{"formula": "the reaction Rh(CH3C(O)CHC(CH2)O)(acac)2* → Rh(acac)2* + CH3C(O)CHC(CH2)O* on Rh(100)", "case": "acac: acetylacetonate", "xc": "harmonic transition-state theory on r2SCAN+rVV10//rev-vdW-DF2", "remark": "the same calculation in rev-vdW-DF2 missed its lab check on barriers; close to its periodic image, so may depend on the cell's size; the barrier may be too low, as DFT didn't follow the whole path", "base-10 logarithm of the forward reaction rate constant in s⁻¹ at 200 °C": 2.5, "base-10 logarithm of the forward reaction rate constant in s⁻¹ at 300 °C": 4.3, "base-10 logarithm of the forward reaction rate constant in s⁻¹ at 400 °C": 5.6, "lg(k_rev/s⁻¹) at 300 °C, site-normalised, unit coverages": 1.3}